| formula | symmetry | functional | calculated mismatch between the optical gap and 3.1 eV [eV] |
|---|---|---|---|
| Cs2KBP2 | R-3m | derived from G0W0 with the Bethe-Salpeter equation (from r²SCAN) | 0.58 |
| CsPH<sub>2</sub> | No. 11 | derived from G0W0 with the Bethe-Salpeter equation (from r²SCAN) | 0.01 |